First-principles data

With DFT-PBE, we obtain for a substitutional Ni impurity (Ni_Mo) in body-centered cubic molybdenum (1-in-32 replacement) (remark: doubtful) a substitution energy of 0.7 eV.
With DFT-HSE06, we obtain for Sb substituting for Sn (Sb_Sn) (next to 2 S and 4 Se) in a sheet of Sn2GeSSe5 (1-in-6 replacement) (remark: doubtful) a VBM depth below vacuum of 5.7 eV.
Calculations on the (001) surface of alpha-PbO2-type germanium dioxide (d_slab = 9.7 Å) with r2SCAN+D3(BJ) yield a conduction band minimum below the vacuum level of 5.2 eV.
With DFT-PBE, we obtain for Cd substituting for Ga (Cd_Ga) in a sheet of InGa2Al3Te6 (1-in-6 replacement) (remark: doubtful) a VBM depth below vacuum of 4.9 eV.
Calculations on neutral antisite Ta on the Nb sublattice (Ta_Nb) in TaNbAsP (Imm2, #44) (36-atom supercell, referenced to the pure elements) with r2SCAN+rVV10 yield a formation enthalpy of 0.3 eV.
With SevenNet-l3i5 (machine-learned potential), we obtain for LuScSi2O7 (C2, #5) a compression modulus of 153 GPa.
Calculations on Sb substituting for Cr (Sb_Cr) in a sheet of CrMn2O6 (1-in-4 replacement) with DFT-PBEsol yield a M_tot per cell of 31 Bohr magnetons and a maximum site-projected spin moment of 2.881 Bohr magnetons.
With DFT (LDA), we obtain for P substituting for Se (site 1 of 4) in In3GaSe4 (P3m1) (1 in 16) (remark: doubtful) a M_tot per cell of 0.000 Bohr magnetons and a maximum site-projected spin moment of 0.000 Bohr magnetons.